DFT results

reaction Rh(cod)(Cp)* → Rh(Cp)* + cod* on Rh(111) precovered with 5.1 H per nm², 1.57 nm² cell, cod: 1,5-cyclooctadiene; rev-vdW-DF2 (remark: this method missed its lab check on clean surfaces' barriers; DFT didn't follow the whole path; the clean surface's value is doubtful); change in apparent activation energy relative to the clean surface, both measured from the gas phase -0.02 eV
CH3CH2OH* → CH2CH2OH* + H* on Ir(111) with 1.9 hfac ligands per nm² preadsorbed, 1.61 nm² cell, hfac: hexafluoroacetylacetonate; rev-vdW-DF2 (remark: this method missed its lab check on clean surfaces' barriers; the clean surface's cell may differ in width); change in apparent activation energy relative to the clean surface, both measured from the gas phase -0.25 eV
dissociation of adsorbed Ru(acac)2(CO)2 into Ru(acac)(CO)2* and acac* on ruthenium(10-15) bearing a CH3 precoverage of 4.1 nm⁻², 1.69 nm² cell, acac: acetylacetonate; optB88-vdW//rev-vdW-DF2 (remark: the same calculation in rev-vdW-DF2 missed its lab check on clean surfaces' barriers; the clean surface was searched harder than the layer; DFT didn't follow the whole path; the clean surface's value is doubtful); change in apparent activation energy relative to the clean surface, both measured from the gas phase 1.36 eV
breakdown of SiH(CH3)3* into SiH(CH3)2* and CH3* on an Mo(110) surface carrying a preadsorbed F layer of 10.7 atoms per nm², A = 1.12 nm²; RPBE//rev-vdW-DF2 (remark: the layer has a lower arrangement that the search missed; the layer rearranges into a higher form than its reference, and a lower one may exist; only an estimate, as no saddle converged; the clean surface's value is doubtful); change in apparent activation energy relative to the clean surface, both measured from the gas phase 0.13 eV